First-principles data

Compound, Space group, System, Functional, Remark, Energy of substitution [eV]
SiC2N4, Pn-3m, "Pt substituting for Si, 1 in 8", DFT-r2SCAN, -, 9.39
GeTe2Y3, No. 12, "P at the Te position (P(Te)) (site 1 of 3), 1 in 12", DFT (LDA), doubtful: it includes the strain energy of another functional's geometry, -0.51
calcium metavanadate, No. 12, "Se at the O position (Se(O)) (site 1 of 3), 1 in 36", r2SCAN+rVV10, -, 3.40
layered perovskite distrontium ruthenate, No. 139, "Y at the Sr position (Y(Sr)), 1 in 10", N12, doubtful: it includes the strain energy of another functional's geometry, -1.46
AsHgSb, No. 156, "Bi at the Sb position (Bi(Sb)), 1 in 9", DFT-r2SCAN, -, -0.01
hafnium triselenide, No. 11, "In at the Se position (In(Se)) (site 2 of 3), 1 in 24", PET-MAD-S 1.6+D3(BJ) (machine-learned potential), -, 0.46
S5TeZn6, No. 146, "Cl at the S position (Cl(S)) (site 3 of 3), 1 in 20", DFT-PBEsol, -, 1.56
chalcopyrite zinc silicon arsenide, No. 122, "Ru at the Si position (Ru(Si)), 1 in 8", BEEF-vdW, doubtful: it includes the strain energy of another functional's geometry, 1.22